According to PBEsol, a thin (010)-oriented layer of PdNi$_{2}$P (≈8-Å-thick layer with the outermost Pd substituted by Pt, indices in the ordered crystal's lattice basis) has a work function of 5.22 eV. At the HSE06 level, a (010) slab of orthorhombic BaRh$_{2}$In$_{5}$ (Immm) (thickness t = 15.6 Å) shows a work function of 3.58 eV.